DFT results

1. RuPdGa2 (#225), Co dopant on a Ru site (CoRu), on 1 of 8 sublattice sites: DFT (PBEsol) substitution energy 0.4 eV
2. tetradymite-type Sb2SeTe2, Ag dopant on a Sb site (AgSb), on 1 of 14 sublattice sites: MS0 (remark: doubtful: it includes the strain energy of another functional's geometry) substitution energy 0.9 eV
3. Mg3V2O8 (Cmce), Na substituting for Mg (site 2 of 2), 1 in 6: hybrid DFT (HSE06) substitution energy 5.0 eV
4. hexagonal InGaO3 (#194), vanadium dopant on a Ga site, on 1 of 6 sublattice sites: r2SCAN+D3(BJ)-ATM substitution energy -0.7 eV
5. A15 Nb3Pt (Pm-3n), Ca substituting for Pt, 1 in 8: DFT (r2SCAN) substitution energy 5.0 eV
6. TlAu3O6 (#12), Mn dopant on an Au site (MnAu) (site 2 of 2), on 1 of 9 sublattice sites: rVV10 substitution energy -3.5 eV
7. Cd3STe2 (#44), Cl dopant on a S site (ClS), on 1 of 5 sublattice sites: DFT (r2SCAN) substitution energy 0.7 eV
8. wolframite InTaO4, Ge dopant on an In site (GeIn), on 1 of 4 sublattice sites: DFT (r2SCAN) substitution energy 2.5 eV